Computed values

SiH₃N(CH₃)₂ adsorbate on the Si termination of Mo₃Si(110) with an existing PF₃ adlayer (3.7 PF₃ nm⁻²), cell cross-section 1.35 nm^2 by rev-vdW-DF2 (remark: the layer rearranges into a higher form than its reference, and a lower one may exist) → shortest interfacial N–Si bond, adsorbate N to surface Si 2.07 angstrom, shortest interfacial Si–Mo bond, adsorbate Si to surface Mo 2.50 angstrom, shortest Si-Si bond length at the adsorbate/surface interface 2.61 angstrom, shortest interfacial H–Mo bond, adsorbate H to surface Mo 1.81 angstrom, longest carbon-nitrogen bond length in the adsorbate 1.49 angstrom, d_N–Si of the adsorbed species 1.86 angstrom
SiH3(NMe2) adsorbed on bare Si(111), with adatoms and rest atoms (2×2), coverage 0.65 per nm², intact by r2SCAN+rVV10 (remark: at best metastable, as a reacted form is lower in r2SCAN+rVV10) → closest bonding distance of adsorbate N to surface Si 1.97 angstrom, largest-magnitude change in Si-N bond length on adsorption (signed) 0.105 angstrom, largest-magnitude change in C-N bond length on adsorption (signed) 0.042 angstrom, largest-magnitude change in Si-H bond length on adsorption (signed) -0.012 angstrom